Relaxed structures from a DFT study of the gas-phase oxidative addition Ru(CH2CHCH2)2 + HCl → RuH(CH2CHCH2)2Cl

They can include metastable forms and fragments. Learned potentials proposed many of the starting structures.

A free molecule (6 C, 1 Cl, 11 H and 1 Ru atoms, singlet), relaxed in ωB97X-D3(BJ):
19
pbc="F F F"
Ru -0.305 0.056 -0.454
C 0.213 1.125 1.346
H -0.673 1.654 1.708
H 0.767 0.595 2.127
C 0.931 1.677 0.248
H 2.001 1.483 0.117
C 0.152 2.183 -0.804
H 0.614 2.426 -1.764
H -0.803 2.675 -0.6
C -1.002 -2.013 -0.597
H -2.069 -2.205 -0.456
H -0.591 -2.325 -1.562
C -0.156 -1.872 0.515
H -0.542 -1.91 1.537
C 1.132 -1.332 0.245
H 1.638 -1.624 -0.686
H 1.805 -1.096 1.075
Cl -1.563 0.323 -2.405
H -1.549 0.178 0.409

The reactants' complex (6 C, 1 Cl, 11 H and 1 Ru atoms, singlet), relaxed in ωB97X-D3(BJ):
19
pbc="F F F"
Ru -0.303 0.258 -0.315
C -0.998 -1.79 -0.624
H -0.732 -2.356 -1.523
H -2.064 -1.84 -0.359
C -0.039 -1.678 0.413
H 0.963 -2.101 0.292
C -0.318 -0.76 1.483
H 0.479 -0.569 2.213
H -1.326 -0.735 1.921
C 0.517 2.243 -0.1
H 0.408 2.686 -1.103
H 0.268 2.919 0.724
C 1.509 1.245 0.089
H 1.95 1.08 1.079
C 1.687 0.279 -0.949
H 2.383 -0.55 -0.786
H 1.636 0.615 -1.998
Cl -2.634 1.017 -0.042
H -3.386 0.039 -0.413
